crystal; symmetry; case; theory; remark; result
IrInO4; P21/c; -; HSE06 hybrid DFT; doubtful; calculated Eg (direct) 0.605 eV
Li5PSe; No. 123; -; PBEsol+D3(BJ); doubtful; harmonic mean of the directional hole effective masses 0.454 m0
MgYPdCu; No. 216; -; GGA-PBEsol; without LO-TO splitting; maximum zone-center phonon frequency (no LO-TO splitting) 236 cm^-1
BaCdTiSe4; P4/nbm; on the lattice of BaZnTiSe4; GGA-PBEsol; -; calculated Eg (direct) 1.695 eV
Ge2O3; No. 148; -; DFT-LDA; -; "harmonic mean of the directional hole effective masses 0.714 m0; arithmetic mean of the Voigt and Reuss shear moduli 28.66 GPa; Hill Young's modulus EH 73.42 GPa; second-order elastic constant C11 233.4 GPa; second-order elastic constant C12 72.53 GPa"
BaCdPH; No. 186; -; mBJ; -; effective mass of electrons 0.43 m0
K2InBiI4Br2; No. 1; -; PET-OMat-S (machine-learned potential); -; "aggregate shear-wave velocity VS 0.989 km s⁻¹; Debye temperature from elastic constants 92.17 K"
Rh2In3Sn; No. 42; -; BEEF-vdW; -; D(E) averaged from about 0.4 eV below to about 0.4 eV above EF 0.490 states/eV per atom
V4InGaC2; No. 187; -; GGA-PBEsol; -; B0 180 GPa
TiPtSi; No. 216; -; GGA-PBEsol; -; atomic volume 16.6 A^3/atom
InGa4As5; No. 160; -; r2SCAN+SOC; -; effective mass of electrons 0.03 m0
InTaO4; I41/a; on the lattice of BiTaO4; evGW@r2SCAN; -; calculated energy band gap 3.89 eV
RhCu; No. 221; -; GGA-PBEsol; -; "second-order elastic constant C12 215.9 GPa; second-order elastic constant C44 144.6 GPa; largest atomic spin magnetic moment 0.653 μ_B; ν_VRH 0.393"
Ge3Si; No. 51; -; r2SCAN+SOC; -; atomic volume 22.0 A^3/atom
Pb2SiGe3; No. 156; -; r2SCAN meta-GGA; -; atomic volume 28.1 A^3/atom
Li2HgPbO4; No. 121; -; SevenNet-0 (machine-learned potential); doubtful: it relaxed to a cell whose proportions differ from the given one's by over 8%; atomic volume 14.4 A^3/atom